DFT results

- orthorhombic LiSb3O4Br2 in Amm2, on the lattice of LiSb3O4Cl2: DFT (r2SCAN) static k value 32.0
- tetragonal intermetallic Ag2LaPtGa in I4mm, on the lattice of Mg2LaPtGa: DFT (r2SCAN) phonon-limited basal-plane resistivity at 300 K 28.67 μΩ·cm, phonon-limited resistivity along the c axis at 300 K 28.72 μΩ·cm, electron-phonon interaction constant lambda 0.397, electronic mean free path ℓ at 300 K 7.174 nm
- orthorhombic sodium lead chloride (Na2PbCl4) in Cmmm: PET-OMAD-S (machine-learned potential) frequency of the lowest Γ-point optical mode (negative values denote imaginary frequencies) 35.54 cm⁻¹
- cubic titanium indium nitride (Ti6In2N) in Fm-3m: DFT (r2SCAN) density of states within about 0.2 eV of the Fermi energy 1.363 states/eV per atom
- monoclinic Rb3Cs3Cl2Br4 in C2: r²SCAN+D3(BJ) ΔE_mix vs. Immm Cs3ClBr2 and Immm Rb3ClBr2 4.689 meV per atom
- rhombohedral FeBiO3, -2% biaxial strain in the (10-10) plane: DFT (LDA) net spin moment 0.00 μB/atom [experimental value: FeBiO3 (perovskite): saturation moment per atom = 0.01 μB (in a saturating field, 5 K, weak ferromagnetism of canted antiferromagnet, epitaxial film, SQUID magnetometry)]
- monoclinic Al4NPAs2 in Pm: DFT-PBEsol V/N 18.5 Å³ per atom
- orthorhombic NbAg3S2Te2 in Cmm2: DFT-PBEsol hole conductivity effective mass (directional harmonic mean) 0.459 m0, Voigt–Reuss–Hill shear modulus 14.03 GPa, Hill-averaged Young's modulus 36.08 GPa, highest phonon frequency at q = 0 for the cell used in the calculation 388.5 cm⁻¹, Poisson's ratio (Hill) 0.286, longitudinal acoustic velocity (polycrystalline average) 2.947 km s⁻¹
- RbYRuH6 in F-43m: PBE0 (remark: doubtful: the cell is unstable against strain in DFT) C11 111.7 GPa, C12 33.62 GPa, C44 -36.81 GPa
- tetragonal copper aluminum selenide (CuAlSe2) in P4_2/m: r²SCAN+D3(BJ)-ATM formation energy from the elements -0.60 eV atom⁻¹
- tetragonal intermetallic CoPd3 in P4/mmm: hybrid DFT (HSE06) V/N 14.6 Å³ per atom
- cubic barium cerium ruthenium oxide (Ba2CeRuO6) in Fm-3m: DFT-PBEsol vt (polycrystal) 3.021 km s⁻¹, Debye temperature (elastic) 411.7 K
- AgInGeSe4 in I-4, +1% uniaxial strain along [001]: DFT (r2SCAN) (remark: without LO-TO splitting) top zone-centre optical mode 272 cm⁻¹
- rhombohedral gallium aluminum antimonide (Ga3Al5Sb8) in R3m: DFT (r2SCAN) frequency of the lowest Γ-point optical mode (negative values denote imaginary frequencies) 26.02 cm⁻¹, Tr(κL)/3 at 300 K 34.92 W/(m·K), κph(300 K) perpendicular to the c axis 38.35 W/(m·K), lattice contribution to the c-axis thermal conductivity at 300 K 28.07 W/(m·K), mean phonon thermal conductivity κph at 300 K, excluding phonon-isotope scattering 35.70 W/(m·K)
- rhombohedral lead beryllium sulfide (Pb3Be2S5) in R-3m: DFT-PBEsol calculated Eg 0.00 eV
- orthorhombic intermetallic Ti2RuAl in Immm: DFT-PBEsol (remark: without LO-TO splitting) top zone-centre optical mode 327 cm⁻¹
- stannite-type CdCu2SiTe4, -1% uniaxial strain along [100]: DFT-PBEsol (remark: without LO-TO splitting) top zone-centre optical mode 350 cm⁻¹
- tetragonal titanium zinc germanide (Ti3Zn2Ge) in P4/mmm: DFT (LDA) net spin moment 0.00 μB/atom
- cubic rhodium bismuth sulfide (RhBiS) in P2_13: PET-OMAD-S (machine-learned potential) B0 126 GPa
- tetragonal intermetallic Sc2NiPd in P4/mmm: HISS frequency of the lowest Γ-point optical mode (negative values denote imaginary frequencies) 110.9 cm⁻¹
- orthorhombic Al5N2P2As in Imm2: DFT (r2SCAN) formation energy from the elements -0.81 eV atom⁻¹
- AcCuOTe in P4/nmm, -1% biaxial strain in the (001) plane: DFT-PBEsol energy difference ΔE with respect to the unstrained lattice 1.607 meV per atom, avg. in-plane stress (+ = tension) -1.239 GPa
- YAl2CNO in R-3m, on the lattice of ScAl2CNO: evGW@r²SCAN calculated min. direct gap 1.895 eV
- KLiMgS2 in I-4m2: PET-OMAD-S (machine-learned potential) V/N 21.7 Å³ per atom
- rutile TiO2 in P4_2/mnm: DFT (LDA) static k value 193.3 [experimental value: static permittivity = 114 (rutile)]
- trigonal barium hafnium lead oxide (Ba3Hf2PbO9) in P-3m1: DFT-PBEsol B0 152 GPa
- rhombohedral intermetallic BaZn2Al in R-3m: hybrid DFT (HSE06) (remark: without LO-TO splitting) top zone-centre optical mode 262 cm⁻¹
- orthorhombic intermetallic Au3Zn2Al in Cmmm: DFT-PBEsol V/N 15.5 Å³ per atom
- orthorhombic intermetallic LiZr3 in Pmmn: hybrid DFT (HSE06) (remark: doubtful: it includes the strain energy of another functional's geometry) formation energy from the elements 0.29 eV atom⁻¹
- trigonal SnGe4Si in P3m1: PET-OMAD-S (machine-learned potential) B0 61 GPa
- trigonal ZrP2O6F2 in P-3m1, +2% biaxial strain in the (0001) plane: DFT (LDA) calculated Eg 3.82 eV
- Y3AlO in Pm-3m: DFT (LDA) formation energy from the elements -1.59 eV atom⁻¹